TM run on LiInO2 (R-3m) finished: m_e* = 0.32 m_e
r2SCAN+D3(BJ) run on BiSb3SeTe5 (Pm) (remark: doubtful: the gap is so narrow that the bands may be inverted) finished: m_e* = 0.11 m_e
SCAN+rVV10 run on Cd6TeSe5 (Cm) finished: m_e* = 0.08 m_e
PBEsol run on Sr6AsP3 (Cm) finished: m_e* = 0.43 m_e
LDA run on Cs2SnCd2Te4 (C2/m) finished: m_e* = 0.30 m_e
PBEsol run on Ga2SiS (I-42d) (remark: doubtful) finished: m_e* = 0.10 m_e
PBEsol run on Al4PAsSb2 (Amm2) finished: m_e* = 0.17 m_e
mBJ run on CaMg2P2O8 (P-3) finished: m_e* = 0.57 m_e
mBEEF run on Mg2Cd3HgSe6 (P3m1) finished: m_e* = 0.12 m_e
GLLB-SC run on SrMgNI (P-6m2) finished: m_e* = 0.26 m_e
HISS run on ordered Sn0.25Ge0.125Si0.625 (Pmm2) finished: m_e* = 0.27 m_e
r2SCAN run on Hf2PbGeO8 (Cmmm) finished: m_e* = 0.30 m_e
r2SCAN run on SbPO4 (Cmcm) (remark: doubtful) finished: m_e* = 0.73 m_e
r2SCAN run on BaCdH2O2F2 (Pm) finished: m_e* = 0.48 m_e
HLE16 run on BaGe2O3 (Imma) finished: m_e* = 0.53 m_e
vdW-DF3-opt2 run on K2GaBiO4 (P2/m) finished: m_e* = 0.60 m_e